Simulation summary

We ran PBEsol on Ag2HgSnSe2Te2 in Fmm2 and found that its bulk modulus is 48 GPa.

We ran PET-OMat-S (machine-learned potential) on Ca3Ni2O5 in Immm and found that its bulk modulus is 109 GPa.

We ran PET-OMat-S (machine-learned potential) on triclinic Ga4Se2TeS3 in #1 and found that its bulk modulus is 25 GPa.

When monoclinic ScIn2YN4 in #12 is calculated with PET-OMat-S (machine-learned potential), the bulk modulus is 160 GPa.

We ran HSE06 on rhombohedral Ba2AuCu in #160 and found that its bulk modulus is 18 GPa.

We ran HSE06 on tetragonal LaScSe2 in #123 and found that its bulk modulus is 78 GPa.

We ran PBEsol on tetragonal Cd2SnPbAs4 in #121 and found that its bulk modulus is 52 GPa.

We ran PET-OMat-S (machine-learned potential) on Ti2IrAl5 in C222 and found that its bulk modulus is 124 GPa.

When trigonal RbHgScF6 in #149 is calculated with SevenNet-0 (machine-learned potential), the bulk modulus is 24 GPa.

When monoclinic diyttrium triselenide (Y2Se3) in #15 is calculated with PBEsol, the bulk modulus is 47 GPa.

When monoclinic Ta2NbMo5 in #12 is calculated with PBEsol, the bulk modulus is 249 GPa.

When tetragonal FeIrNi in #107 is calculated with SevenNet-l3i5 (machine-learned potential) (remark: doubtful: it relaxed to a cell whose proportions differ from the given one's by over 8%), the bulk modulus is 201 GPa.

We ran PBEsol on tetragonal Hf2Sn in #139 and found that its bulk modulus is 121 GPa.

When YRuIrGa2 in I-4m2 is calculated with HSE06, the bulk modulus is 135 GPa.

We ran MACE-MPA-0 (machine-learned potential) on LiNb3O8 in C2/c and found that its bulk modulus is 86 GPa.

When orthorhombic In2TlAl2Sb5 in #44 is calculated with PBEsol, the bulk modulus is 45 GPa.

When orthorhombic VMoP2 in #44 is calculated with PET-MAD-S 1.6 (machine-learned potential), the bulk modulus is 184 GPa.

We ran PBEsol on orthorhombic InAl2NSb2 in #44 and found that its bulk modulus is 68 GPa.

We ran PBEsol on monoclinic Ba3Be2As4 in #12 and found that its bulk modulus is 44 GPa.

We ran HSE06 on AgCuIn4 in P4/mmm and found that its bulk modulus is 55 GPa.

We ran HSE06 on Hf2Al in P-62m and found that its bulk modulus is 113 GPa.

We ran r²SCAN+D3(BJ) on trigonal PtSn2S5Se in #156 and found that its bulk modulus is 39 GPa.

When orthorhombic TiRu3Al2 in #65 is calculated with PET-OMat-S (machine-learned potential), the bulk modulus is 198 GPa.

We ran SevenNet-l3i5 (machine-learned potential) on rhombohedral CsMgZnBO3Br2 in #146 and found that its bulk modulus is 25 GPa.